Computed values

Formula; Symmetry; lab value; Functional; G-modulus [GPa]; Young's modulus E [GPa]
CuMgO2; Pmma; -; r2SCAN+U; 93; 234
MnRu2O6; #162; -; r2SCAN+U; 75; 184
V8GaC4; #12; -; r2SCAN meta-GGA; 88; 233
SrMnO4; #88; -; r2SCAN meta-GGA; 30; 80
P4S10; #146; -; r2SCAN+D4; 4; 9
Sc3Zr3IrSb2; #189; -; DFT (PBEsol); 41; 109
CsRbCu4F12; C2; -; r2SCAN+U+rVV10; 26; 67
V6Fe12Ga5Ge; Cmmm; -; r2SCAN meta-GGA; 92; 231
Cu5FeSc2Ga4O13; #187; -; r2SCAN+U; 53; 144
K2Pt3TiCl12; #2; -; r2SCAN meta-GGA; 5; 14
Fe4C; #139; -; r2SCAN meta-GGA; 57; 154
Lu4TiN5; #87; -; r2SCAN meta-GGA; 161; 382
Co4Ni4Pd; #139; -; r2SCAN meta-GGA; 95; 249
Nb3Mn3AlSi2; #189; -; r2SCAN meta-GGA; 89; 223
Fe8Rh3Pd; #129; -; r2SCAN meta-GGA; 84; 219
Mn4ZnGa3; #5; -; r2SCAN meta-GGA; 40; 101
Ni2N; #123; -; r2SCAN meta-GGA; 85; 229
FeAl3; P4/mmm; FeAl3 (C2/m): Young's modulus 130 GPa; r2SCAN meta-GGA; 69; 174
TbPtIn; #189; -; r2SCAN meta-GGA; 34; 93
MnNbN; #129; -; r2SCAN meta-GGA; 122; 304
NaAlVO4F; #15; -; r2SCAN+rVV10; 55; 137
CrMoN2; #2; -; r2SCAN meta-GGA; 203.6; 497
Y6Fe3Ni; #8; -; r2SCAN meta-GGA; 22; 58
CuZnAlSe3; #20; -; r2SCAN meta-GGA; 31; 81
Nb2O3I4; C2/c; -; r2SCAN+D4; 10; 26
Y4BiO4I; #65; -; r2SCAN meta-GGA; 39; 99
NaScTe2; #166; -; r2SCAN meta-GGA; 23; 56
PbTiO3; R-3; PbTiO3 (P4mm): Young's modulus 81 GPa (298 K); r2SCAN+rVV10; 19; 44
KBa2SrCrTiRu2O12; #11; -; r2SCAN meta-GGA; 55; 146
TlB3O5; #19; -; r2SCAN+rVV10; 18; 47
AgGaSn7; #215; -; r2SCAN+rVV10; 19; 51
Zn2SeS; #29; -; r2SCAN+rVV10; 32; 84